DFT results

With r²SCAN+rVV10, we obtain for Si(111), with one CH3 on each top Si atom (remark: a thin slab's edges, which may be those of its other face) a valence-band maximum (VBM) referenced to the vacuum level of -3.96 eV and a vacuum-aligned conduction band minimum of -2.72 eV.